Relaxed structures from a DFT study of these cases, among others:
- the reaction HCl(g) → HCl(surface, split or whole) on hydroxylated monoclinic ZrO2(-111), with 4.5 bridging OH per nm², after adsorbing 0.8 HCl per nm²
- the removal of one surface atom as H2O(g) on hydroxylated monoclinic ZrO2(-111), with 4.5 bridging OH per nm², after adsorbing 0.8 HCl per nm²
- the reaction HCl(g) → HCl(surface, split or whole) on hydroxylated monoclinic ZrO2(-111), with 4.5 bridging OH per nm², after adsorbing 1.5 HCl per nm²
- the removal of one surface atom as H2O(g) on hydroxylated monoclinic ZrO2(-111), with 4.5 bridging OH per nm², after adsorbing 1.5 HCl per nm²
- the reaction HCl(g) → HCl(surface, split or whole) on hydroxylated monoclinic ZrO2(-111), with 4.5 bridging OH per nm², after adsorbing 3.0 HCl per nm²
- the removal of one surface atom as H2O(g) on hydroxylated monoclinic ZrO2(-111), with 4.5 bridging OH per nm², after adsorbing 3.0 HCl per nm²
- the reaction HCl(g) → HCl(surface, split or whole) on hydroxylated monoclinic ZrO2(-111), with 4.5 bridging OH per nm², after adsorbing 4.5 HCl per nm²
- the removal of one surface atom as ZrCl4(g) on hydroxylated monoclinic ZrO2(-111), with 4.5 bridging OH per nm², after adsorbing 4.5 HCl per nm²

They can include metastable forms and reference structures, such as a clean host or a free molecule. Learned potentials proposed many of the starting structures, and made any amorphous part.

The surface at one coverage (Cl6H18O78Zr36), relaxed in r2SCAN+rVV10 with the first 45 atoms held:
138
Lattice="11.9703 0 0 -4.9808 11.1149 0 0 0 30" pbc="T T F"
H 0.136 2.003 2.001
H 6.455 5.707 2.001
H 0.808 9.414 2
H 7.439 2.711 2.131
H 1.79 6.416 2.131
H -3.862 10.115 2.135
O -0.314 2.757 2.399
O 6.005 6.461 2.4
O 0.357 10.167 2.4
O 7.946 3.331 2.665
O 2.297 7.037 2.664
O -3.355 10.739 2.665
O 10.665 0.424 3.315
O 5.014 4.129 3.315
O -0.636 7.834 3.316
O 4.149 0.677 3.63
O 8.146 0.699 3.563
Zr 9.684 2.355 3.648
O -1.501 4.382 3.631
O 2.496 4.404 3.561
Zr 4.033 6.059 3.648
O -3.155 8.109 3.562
O 4.819 8.087 3.63
Zr -1.617 9.764 3.647
Zr 3.741 2.632 4.046
Zr -1.91 6.337 4.046
Zr 4.411 10.042 4.046
Zr 6.226 0.108 4.101
Zr 0.575 3.813 4.1
Zr 6.894 7.518 4.101
O 1.751 2.014 4.175
O 8.07 5.719 4.178
O 2.42 9.424 4.178
Zr 0.501 0.4 4.405
Zr 6.821 4.106 4.405
Zr 1.17 7.811 4.405
O 5.89 2.14 4.743
O 0.24 5.845 4.743
O 6.559 9.55 4.743
O -0.659 2.231 5.026
O 5.661 5.936 5.027
O 0.01 9.641 5.027
O 8.57 3.07 5.241
O 2.919 6.775 5.241
O -2.731 10.48 5.24
O 3.784 2.984 5.985
O -1.866 6.689 5.985
O 4.454 10.394 5.985
O 6.67 0.169 6.323
O 1.02 3.874 6.323
O 7.339 7.579 6.323
O 0.254 0.319 6.541
O 6.574 4.024 6.541
O 0.923 7.729 6.542
Zr 5.547 2.033 6.86
Zr -0.104 5.738 6.86
Zr 6.216 9.443 6.86
O 4.255 0.461 7.124
O -1.395 4.166 7.124
O 4.924 7.871 7.124
Zr -0.267 2.321 7.168
Zr 6.053 6.026 7.168
Zr 0.402 9.731 7.168
Zr 8.621 3.527 7.267
Zr 2.97 7.232 7.268
Zr -2.68 10.937 7.267
O 9.729 1.732 7.358
O 4.079 5.437 7.359
O -1.572 9.142 7.358
Zr 8.444 0.161 7.574
Zr 2.793 3.866 7.574
Zr -2.857 7.571 7.575
O 1.812 1.845 7.917
O 8.132 5.551 7.917
O 2.481 9.256 7.917
O 7.293 1.989 8.076
O 1.642 5.694 8.076
O -4.008 9.399 8.076
O 4.58 3.005 8.414
O -1.07 6.711 8.414
O 5.249 10.415 8.414
O -0.291 2.612 9.212
O 6.03 6.318 9.212
O 0.379 10.021 9.213
O 8.917 3.506 9.529
O 3.267 7.212 9.529
O -2.383 10.916 9.53
O 8.163 0.102 9.683
O 2.512 3.807 9.683
O -3.138 7.513 9.683
Zr 1.469 1.704 10.031
Zr 7.79 5.409 10.031
Zr 2.139 9.114 10.031
Zr 7.632 2.02 10.349
Zr 1.982 5.725 10.348
Zr -3.668 9.43 10.35
O 5.677 1.449 10.355
Zr 4.53 3.24 10.425
O 0.027 5.154 10.355
Zr -1.12 6.946 10.426
O 6.347 8.859 10.355
Zr 5.2 10.651 10.425
O 0.236 0.121 10.473
O 6.556 3.825 10.473
O 0.907 7.53 10.475
Zr -1.247 3.644 10.79
Zr 5.073 7.35 10.79
Zr -0.577 11.054 10.79
O 3.267 1.738 11.001
O -2.383 5.442 11
O 3.937 9.147 11.001
O 9.763 1.609 11.147
O 4.113 5.315 11.145
O -1.537 9.019 11.148
O 0.535 2.69 11.614
O 6.855 6.395 11.613
O 1.205 10.1 11.614
H 9.726 1.541 12.119
H 4.075 5.246 12.118
H -1.576 8.951 12.12
H 0.85 3.003 12.469
H 7.159 6.687 12.48
H 1.512 10.398 12.477
O 4.786 3.15 12.725
O -0.865 6.852 12.726
O 5.453 10.559 12.726
Cl 7.466 1.743 12.857
Cl 1.815 5.438 12.857
Cl -3.835 9.154 12.857
H 5.721 3.029 12.987
H 0.07 6.738 12.99
H 6.389 10.441 12.989
H 4.354 2.336 13.062
H -1.292 6.034 13.061
H 5.025 9.743 13.062
Cl 4.041 0.093 13.278
Cl -1.611 3.799 13.277
Cl 4.709 7.501 13.277

The surface at one coverage (Cl8H20O78Zr36), relaxed in r2SCAN+rVV10 with the first 45 atoms held:
142
Lattice="11.9703 0 0 -4.9808 11.1149 0 0 0 30" pbc="T T F"
H 0.136 2.003 2.001
H 6.455 5.707 2.001
H 0.808 9.414 2
H 7.439 2.711 2.131
H 1.79 6.416 2.131
H -3.862 10.115 2.135
O -0.314 2.757 2.399
O 6.005 6.461 2.4
O 0.357 10.167 2.4
O 7.946 3.331 2.665
O 2.297 7.037 2.664
O -3.355 10.739 2.665
O 10.665 0.424 3.315
O 5.014 4.129 3.315
O -0.636 7.834 3.316
O 4.149 0.677 3.63
O 8.146 0.699 3.563
Zr 9.684 2.355 3.648
O -1.501 4.382 3.631
O 2.496 4.404 3.561
Zr 4.033 6.059 3.648
O -3.155 8.109 3.562
O 4.819 8.087 3.63
Zr -1.617 9.764 3.647
Zr 3.741 2.632 4.046
Zr -1.91 6.337 4.046
Zr 4.411 10.042 4.046
Zr 6.226 0.108 4.101
Zr 0.575 3.813 4.1
Zr 6.894 7.518 4.101
O 1.751 2.014 4.175
O 8.07 5.719 4.178
O 2.42 9.424 4.178
Zr 0.501 0.4 4.405
Zr 6.821 4.106 4.405
Zr 1.17 7.811 4.405
O 5.89 2.14 4.743
O 0.24 5.845 4.743
O 6.559 9.55 4.743
O -0.659 2.231 5.026
O 5.661 5.936 5.027
O 0.01 9.641 5.027
O 8.57 3.07 5.241
O 2.919 6.775 5.241
O -2.731 10.48 5.24
O 3.784 2.985 5.987
O -1.865 6.694 5.983
O 4.454 10.397 5.984
O 6.67 0.17 6.322
O 1.023 3.873 6.322
O 7.339 7.579 6.321
O 0.255 0.32 6.539
O 6.574 4.023 6.541
O 0.923 7.728 6.541
Zr 5.545 2.034 6.862
Zr -0.103 5.738 6.859
Zr 6.217 9.443 6.86
O 4.254 0.463 7.121
O -1.397 4.167 7.111
O 4.923 7.873 7.121
Zr -0.266 2.322 7.162
Zr 6.053 6.027 7.167
Zr 0.403 9.731 7.163
Zr 8.622 3.529 7.264
Zr 2.97 7.231 7.268
Zr -2.68 10.936 7.268
O 9.731 1.734 7.363
O 4.079 5.437 7.359
O -1.569 9.143 7.362
Zr 8.445 0.162 7.573
Zr 2.796 3.866 7.58
Zr -2.858 7.573 7.573
O 1.811 1.845 7.919
O 8.132 5.552 7.912
O 2.48 9.256 7.915
O 7.292 1.988 8.076
O 1.643 5.691 8.075
O -4.007 9.399 8.07
O 4.583 3.006 8.425
O -1.078 6.7 8.412
O 5.249 10.418 8.414
O -0.28 2.642 9.202
O 6.034 6.323 9.206
O 0.381 10.037 9.204
O 8.92 3.511 9.522
O 3.27 7.215 9.532
O -2.38 10.918 9.531
O 8.159 0.096 9.681
O 2.517 3.806 9.691
O -3.133 7.512 9.682
Zr 1.474 1.709 10.033
Zr 7.792 5.407 10.026
Zr 2.144 9.116 10.029
Zr 7.633 2.017 10.343
O 6.345 8.865 10.343
O 5.675 1.446 10.354
Zr 4.531 3.236 10.441
O 0.025 5.162 10.358
Zr 1.982 5.731 10.351
Zr -1.125 6.945 10.422
O 0.896 7.538 10.435
Zr -3.671 9.43 10.359
Zr 5.201 10.65 10.426
O 0.238 0.13 10.466
O 6.564 3.822 10.49
Zr -1.24 3.644 10.775
Zr 5.08 7.352 10.793
Zr -0.573 11.047 10.775
O 3.271 1.726 11.027
O -2.384 5.432 11.019
O 3.938 9.15 11.01
O 9.772 1.62 11.129
O -1.524 9.024 11.141
O 4.113 5.314 11.15
O 0.535 2.724 11.594
O 6.869 6.422 11.582
O 1.188 10.078 11.619
H 9.692 1.53 12.097
H 4.038 5.261 12.121
H -1.571 8.936 12.112
H 1.575 10.476 12.41
H 0.708 2.614 12.542
H 7.033 6.381 12.534
O 4.779 3.189 12.739
O -0.865 6.886 12.726
O 5.448 10.588 12.725
Cl 7.475 1.593 12.822
Cl -3.809 9.174 12.839
Cl 1.821 5.566 12.855
H 0.072 6.727 12.976
H 4.544 2.315 13.113
H 5.631 3.433 13.141
H -1.332 6.111 13.088
H 5.122 9.732 13.076
H 6.357 10.664 13.066
Cl 4.085 0.102 13.329
Cl -1.641 3.744 13.316
Cl 4.751 7.502 13.283
H 8.375 4.296 13.942
H 2.181 0.781 13.971
Cl 7.252 4.852 14.349
Cl 1.069 1.347 14.392
